Relaxed structures from a DFT study of the recoil ejection of Br from the surface of initially bare Ge(100), with buckled dimers (p(2×2)), then modified (added Br: 4.7 per nm²)

They can include metastable forms, forms that only their symmetry keeps from distorting, and reference structures, such as a clean host or a free molecule. Many lattices were held, and may come from another functional. Learned potentials proposed many of the starting structures, and made any amorphous part.

A slab (6 Br, 56 Ge and 16 H atoms), relaxed in r2SCAN with the first 32 atoms held:
78
Lattice="11.3135 0 0 0 11.3135 0 0 0 25.5" pbc="T T F"
H 3.683 0.842 2.007
H 9.322 0.855 2
H 4.815 1.974 2.007
H 10.459 1.992 2
H 0.855 3.665 2
H 6.498 3.683 2.007
H 1.992 4.802 2
H 7.63 4.815 2.007
H 3.665 6.511 2
H 9.34 6.498 2.007
H 4.802 7.649 2
H 10.472 7.63 2.007
H 0.842 9.34 2.007
H 6.511 9.322 2
H 1.974 10.472 2.007
H 7.649 10.459 2
Ge 2.828 0 2.938
Ge 8.485 0 2.938
Ge 0 2.828 2.938
Ge 5.657 2.828 2.938
Ge 2.828 5.657 2.938
Ge 8.485 5.657 2.938
Ge 0 8.485 2.938
Ge 5.657 8.485 2.938
Ge 1.414 1.414 4.352
Ge 7.071 1.414 4.352
Ge 4.243 4.243 4.352
Ge 9.899 4.243 4.352
Ge 1.414 7.071 4.352
Ge 7.071 7.071 4.352
Ge 4.243 9.899 4.352
Ge 9.899 9.899 4.352
Ge 11.296 0.003 5.772
Ge 8.512 2.803 5.76
Ge 2.811 2.852 5.772
Ge 0.018 5.64 5.764
Ge 5.638 5.679 5.761
Ge 2.852 8.457 5.764
Ge 8.457 8.52 5.769
Ge 5.673 11.301 5.765
Ge 4.231 1.401 7.117
Ge 7.06 4.223 7.093
Ge 9.897 7.082 7.1
Ge 1.427 9.882 7.126
Ge 9.905 1.411 7.25
Ge 1.418 4.258 7.26
Ge 4.26 7.082 7.254
Ge 7.066 9.92 7.27
Ge 5.661 2.815 8.489
Ge 8.459 5.678 8.455
Ge 11.283 8.473 8.539
Ge 2.83 11.297 8.512
Ge 8.495 0.024 8.734
Ge 0.026 2.802 8.701
Ge 2.831 5.684 8.716
Ge 5.615 8.545 8.729
Ge 4.3 4.182 10.008
Ge 9.838 4.287 9.983
Ge 7.108 7.045 9.998
Ge 1.465 1.314 10.056
Ge 7.017 1.501 10.074
Ge 1.578 7.303 10.119
Ge 4.067 9.911 10.106
Ge 10.014 9.919 10.075
Ge 10.817 6.321 10.863
Ge 8.998 8.013 11.221
Ge 5.119 0.498 11.27
Ge 3.347 2.311 11.274
Ge 7.938 3.431 11.313
Ge 6.138 5.197 11.266
Ge 0.649 10.704 11.37
Ge 2.485 8.929 11.822
Br 11.164 0.122 13.441
Br 2.752 2.923 13.432
Br 5.497 5.824 13.4
Br 8.541 3.041 13.511
Br 8.7 8.186 13.514
Br 5.646 11.239 13.46
